Calculated properties

Formula	System	Method	Remark	Result
hydroxylated β-Ga2O3(010), with 5.8 terminal OH and 5.8 bridging OH per nm²	surface Ga atom (bonded to 4 O, and to N of the adsorbate; 1.9 Å below the adsorbate-free surface's top heavy atom) beside the adsorbed product of the step OH* + NH3 → NH2* + H2O, coverage 0.73 per nm²	r2SCAN ΔSCF on r2SCAN+rVV10 geometries	its lab check passed, but had no case like this; the product may have lower forms	Ga 2p3/2 chemical shift referenced to the substrate's own Ga 2p3/2 line 0.03 eV; Ga 2p3/2 XPS shift due to initial-state effects, measured from the substrate's own peak -0.03 eV; final-state relaxation term in BE(Ga 2p3/2) − BE(substrate Ga 2p3/2) 0.06 eV
clean In0.5Ga0.5As(110) surface	surface Ga atom (bonded to 3 As, and to N of the adsorbate; 0.6 Å below the adsorbate-free surface's top heavy atom) beside intact adsorbed NH3, coverage 0.69 per nm²	PBEsol ΔSCF on r2SCAN+rVV10 geometries	its lab check passed, but had no case like this; the alloy is an ordered stand-in	Ga 2p3/2 chemical shift referenced to the substrate's own Ga 2p3/2 line 0.04 eV